DFT results

revTPSS predicts that Pt₄AgCuIn₂ in P4/mmm (remark: doubtful: it includes the strain energy of another functional's geometry) has a ΔH_f of -0.35 eV per atom.
MACE-MPA-0 (machine-learned potential) gives Bi₂TiAlO₆ in P4/mmm a ΔH_f of -2.13 eV per atom.
LDA gives WMoB2 in I-4m2 (remark: doubtful: it includes the strain energy of another functional's geometry) a ΔH_f of -0.49 eV per atom.
LDA gives YScInN3 in P3m1 (remark: doubtful: it includes the strain energy of another functional's geometry) a ΔH_f of -1.44 eV per atom.
r²SCAN gives CuZn₂AlSe₄ in I4̄2m (remark: doubtful: it includes the strain energy of another functional's geometry) a ΔH_f of -0.80 eV per atom.
r2SCAN+rVV10 predicts that rock-salt RbCl has a ΔH_f of -2.26 eV per atom. When it is measured, the formation enthalpy is -430.5 kJ/mol (298 K).
PBEsol predicts that RbLaCuO₃ in Imm2 has a ΔH_f of -1.89 eV per atom.
MACE-MPA-0 (machine-learned potential) gives HfV in P6̄m2 a ΔH_f of 0.34 eV per atom.
PBEsol predicts that GaSb4As5 in Cm has a ΔH_f of 0.06 eV per atom.
rev-vdW-DF2 predicts that MgCuO₂ in P4mm has a ΔH_f of -1.56 eV per atom.
AM05 gives InTe₃ in R3m a ΔH_f of -0.03 eV per atom.
PBE+D3(BJ) predicts that BeZnSe₂ in P3m1 has a ΔH_f of -0.66 eV per atom.